DFT results

Formula  Symmetry  System  Functional  Ionisation energy [eV]  measured
ordered Cd0.5Hg0.5Te  -  film with its surfaces parallel to the (11-20) planes, about 7 Å thick ({110} on the underlying cubic axes), with S for the outermost Te  DFT-PBE  5.59  -
ordered Hf0.75Zr0.25Se2  No. 12  two-dimensional structure, 2 layers  DFT (LDA)  5.74  -
AlGaP2  P3m1  (11-20) surface, 5.8 Å film  DFT-PBE  5.72  -
Ti2N2O  No. 36  (110) slab, 20.5 Å film  DFT-PBEsol  4.66  -
Si  -  (111) slab, 15.8 Å film, hydrogen-capped  DFT-HSE06  5.13  -
CdI2-type SnSe2  -  two-dimensional structure, 3 layers  DFT (LDA)  6.01  -
TaLaBa2O6  No. 12  (010) slab, 6.1 Å film  HSE06@PBE  5.70  -
BAs  P63/mmc  sheet, 3 layers  HSE03  5.17  -
As2S3  -  two-dimensional structure  HSEsol  6.67  -
ordered Sn0.25Si0.25Ge0.5  No. 160  (11-20) slab, 4.2 Å film, hydrogen-capped  DFT-PBE  5.01  -
ordered In0.5Al0.5N  No. 33  (010) slab, 10.0 Å film  DFT-PBEsol  5.59  -
stishovite (SiO2)  -  (101) slab, 4.5 Å film  DFT-PBEsol  7.59  SiO2 (amorphous): ionisation energy 9.4 eV
InGaN2  R3m  (11-20) surface, 8.4 Å film  DFT-PBEsol  5.30  -
HfO2  -  film with its surfaces parallel to the (100) planes, about 8 Å thick, with S for the outermost O  DFT-PBEsol  6.58  -
WS2  -  sheet  DFT-r2SCAN  5.92  -
ordered Hf0.5Ti0.5O2  No. 13  (001) slab, 7.6 Å film  DFT-PBE  5.98  -